PBEsol gives a (100) film of dimanganese arsenide (Mn2As) (around 7 Å in thickness) a length of lattice vector a of 3.555 Å, a lattice constant b of 6.249 Å, a mean nearest-neighbour distance of 2.414 Å and a height difference Δz between the highest and lowest atoms of 5.519 Å.

PBE predicts that O3-sodium ferrite (remark: not the ground state) has a length of lattice vector a of 3.056 Å, a cell length c of 16.28 Å, a ρ of 4.193 g/cm3, a mean nearest-neighbour distance of 2.158 Å and a minimum atomic pair distance r_min of 2.081 Å. As measured, it has a = 3.03, c = 15.96 Å (F5_1 type). As measured, NaFeO2 (phase not stated) has a density of 4.05 g/cm³.